Simulation summary

## ScAlGe (C2/m)
DFT-r2SCAN results
shortest distance between two atoms: 2.559 Å

## monoclinic AgFeO2 (C2/c)
DFT-PBEsol results
shortest distance between two atoms: 1.891 Å

## monoclinic SrSnS2 (P21/m)
DFT-HSE06 results
shortest distance between two atoms: 2.655 Å

## monoclinic Ga2AlAsTe3 (Cm)
DFT-HSE06 results
shortest distance between two atoms: 2.473 Å

## TaNbMoP3 (Cm)
DFT-r2SCAN results
shortest distance between two atoms: 2.479 Å

## monoclinic Pd2AsSe (P21/c)
DFT-r2SCAN results
shortest distance between two atoms: 2.492 Å

## monoclinic Fe3Co2Pt4 (C2/m)
DFT-PBEsol results
shortest distance between two atoms: 2.573 Å

## monoclinic CsHSe (P21/m)
DFT-HSE06 results
shortest distance between two atoms: 1.469 Å

## monoclinic CuIrS2 (C2/m)
DFT-HSE06 results
shortest distance between two atoms: 2.194 Å

## monoclinic In2Ga2N3As (Cm)
DFT-PBEsol results
shortest distance between two atoms: 1.989 Å

## PtAg3 (C2/m)
DFT-r2SCAN results
shortest distance between two atoms: 2.841 Å

## monoclinic YPt2In (P21/m)
DFT-r2SCAN results
shortest distance between two atoms: 2.771 Å

## GaAlP2 (P21/m)
DFT-HSE06 results
shortest distance between two atoms: 2.206 Å

## monoclinic Au8CuGe2 (C2/m)
DFT-PBEsol results
shortest distance between two atoms: 2.651 Å

## Ti8C2N (C2/m)
DFT-r2SCAN results
shortest distance between two atoms: 2.037 Å

## La4RhIn (C2/c)
DFT-r2SCAN results
shortest distance between two atoms: 2.808 Å

## monoclinic Hf2CoSn (P21/m)
DFT-r2SCAN results
shortest distance between two atoms: 2.549 Å

## W2Mo8Cr (C2/m)
DFT-r2SCAN results
shortest distance between two atoms: 2.672 Å

## monoclinic Sc4FeTe (C2/c)
DFT-r2SCAN results
shortest distance between two atoms: 2.555 Å

## monoclinic SrSn5Te6 (C2/m)
DFT-r2SCAN results
shortest distance between two atoms: 3.163 Å

## monoclinic CsAuClF2 (C2/m)
DFT-r2SCAN results
shortest distance between two atoms: 1.936 Å

## monoclinic ordered Hf0.5Zr1.5S3 (C2/m)
DFT-r2SCAN results
shortest distance between two atoms: 2.527 Å

## BaSr3Zn2 (C2/m)
DFT-r2SCAN results
shortest distance between two atoms: 2.582 Å

## monoclinic CuI2Br (P21/m)
DFT-r2SCAN results
shortest distance between two atoms: 2.459 Å